First-principles data

Formula & Case & Functional & Remark & Result \\
\hline
P substituting for Si at the Σ5 (310)[001] symmetric tilt grain boundary in fluorite CoSi2 & solute concentration per unit boundary area: 1.12 nm⁻² & DFT (r2SCAN) & a lower structure may exist & min. P-Co interatomic distance, d$_{min}$ 2.16 Å; min. P-Si interatomic distance, d$_{min}$ 2.34 Å; Q$_{Bader}$ of solute P -1.26 e; expansion normal to the boundary relative to the clean boundary -0.02 Å \\
gas-phase dissociative ionization e⁻ + YCl2(SMe) → YCl(SMe) + Cl⁺ + 2 e⁻ & - & CCSD(T)//ωB97X-D3(BJ) & not checked against measurements & thermochemical threshold E$_{th}$(0 K) 18.28 eV \\
O-precovered Ru(0001) (0.25 ML, hcp sites, 2×2) & F atom (in FN; bonded to N) of reacted NF3 (split into FN (on Ru) and 2 × F (on Ru)), coverage 0.99 × 10¹⁴ cm⁻² & r2SCAN ΔSCF on r2SCAN+rVV10 geometries & not checked against measurements; other products may be lower & F 1s BE shift (after adding the work function of the surface without adsorbates, reference: F attached to N in NF$_{3}$ vapor) -5.44 eV; initial-state component of the F 1s binding energy shift with respect to F bound to N in gaseous NF$_{3}$, vacuum-referenced by adding the adsorbate-free surface's work function -1.14 eV; final-state contribution to the F 1s core-level shift relative to F bonded to N in gas-phase NF$_{3}$, with the work function of the adsorbate-free surface added -4.30 eV \\
Cl substituting for Si at the metastable form of the coincidence interface of tetragonal MoSi2(110) with O-terminated α-quartz SiO2(0001) & substituting for Si 0.2 Å from the interface plane, towards the SiO2, one solute atom per 1.59 nm², matched at 9:7 surface cells, rotated by 19°, SiO2 strained by 4.4% and 4% & DFT (r2SCAN) & not checked against measurements; an idealized interface, with no sites tried inside the SiO2; the partner has distorted; the clean interface may be only metastable; the host has moments that may be an artifact; the solute relaxes over 1 Å off that site & bulk-to-segregation-site energy difference for the solute, substitutional in bulk MoSi$_{2}$ as reference (negative = exothermic segregation) -4.47 eV \\
amorphous InGaZnO4 (cooled at 3 K/ps) & Zn atom (neighbours O at 1.97, 2.01, 2.05 and 2.06 Å; nearest metal Zn at 2.79 Å; 4.61 Å from the defect) at an O vacancy (charge +1; the missing O was bonded to 1 Ga and 3 Zn; nearest metals Ga at 1.9 Å, Zn at 2.1 Å, Zn at 2.8 Å, Zn at 3.1 Å and Ga at 3.3 Å) & HSE06 on r2SCAN geometries & not checked against measurements; a learned potential made the glass; it may ionize in a larger cell; the isotropic part lacks core polarization; this form is never the stable one in HSE06 & ⁶⁷Zn isotropic hf coupling 13.4 MHz; ⁶⁷Zn hyperfine tensor eigenvalue closest to zero 12.8 MHz; principal ⁶⁷Zn hyperfine coupling constant of intermediate magnitude 13.0 MHz; principal value of A(⁶⁷Zn) with the largest magnitude 14.5 MHz \\
tetragonal BTO & B-for-O substitution ($\mathrm{B_{O}}$), at the 1b Wyckoff position with 2 Ti nearest neighbours, average distance 2.05 Å & DD-RSH-CAM & the perfect host is probably unstable at 0 K; this charge state isn't settled & d$_{min}$(B–Ti), q = -3 1.97 Å; distance of the B atom from the lattice site, charge -3 0.14 Å \\
(Nd, Ta) co-doped anatase TiO$_{2}$ (1 Nd_Ti + 1 Ta_Ti in 8 f.u.) & energetically preferred among sampled configurations, mechanically free, P1 structure, axes a ≤ b of the anatase parent cell & DFT-LDA & the same calculation in PBEsol on the r2SCAN+rVV10 structure missed its lab check & clamped-ion permittivity ε$_{∞}$,a 6.18; ε$_{∞}$ (E ∥ b) 6.05; high-frequency dielectric constant along c 5.53 \\
the reaction Mo(CH2CHCH2)Cp(CO)* → MoCp(CO)* + CH2CHCH2* on Mo(321) & - & rev-vdW-DF2 & this method missed its lab check & forward activation barrier from the adsorbed reactant 0.48 eV \\